Simulation summary

InSiTe3 in P-31m by vdW-DF-cx -> density 5.75 g/cm³, energy above competing phases -55 meV/atom
trigonal YZr2N3 in P-3m1, No. 164 by r2SCAN -> volume 12.8 Å³/atom
tetragonal AgBe2GaS4 in I-42m, No. 121 by r2SCAN -> lattice thermal conductivity along a at 300 K by the Boltzmann equation in r2SCAN 8.33 W/(m K), lattice thermal conductivity along b at 300 K by the Boltzmann equation in r2SCAN 8.33 W/(m K), lattice thermal conductivity along c at 300 K by the Boltzmann equation in r2SCAN 6.11 W/(m K), free path beyond which half of the heat is carried at 300 K by the Boltzmann equation in r2SCAN 36.6 nm, mean lattice thermal conductivity with one isotope of each element at 300 K by the Boltzmann equation in r2SCAN 7.72 W/(m K), share of the heat-carrying phonons' scattering that is by four-phonon collisions in r2SCAN at 300 K 11.3 %
monoclinic Sr2VN3 in C2/c, No. 15 by r2SCAN -> energy of formation -1.35 eV/atom
tetragonal BeGaAlTe4 in I-4, No. 82 by DD-RSH-CAM with spin-orbit coupling -> computed excess of the least direct gap over the band gap by DD-RSH-CAM 0.62 eV
monoclinic Ti8N2H in C2/m, No. 12 by isotropic Eliashberg theory in r2SCAN -> superconducting temperature by isotropic Eliashberg theory 1.3 K
orthorhombic Ba2Zn3Si in Fmmm, No. 69 by r2SCAN -> density 4.99 g/cm³, energy above competing phases 43 meV/atom, cohesive energy 2.51 eV/atom, states at Fermi level 0.40 per eV per atom
tetragonal ScTiSb in P4/nmm, No. 129 by r2SCAN -> net moment 0.00 μB/atom